{"formula": "rhombohedral BaTiO3", "case": "Nb substituting for Ti", "xc": "DD-RSH-CAM", "nearest-neighbour Nb–O distance, charge state +1 [Å]": 1.90, "niobium displacement from the lattice site in the +1 charge state [Å]": 0.10, "nearest-neighbour Nb–O distance, charge state 0 [Å]": 1.91, "niobium displacement from the lattice site in the 0 charge state [Å]": 0.12}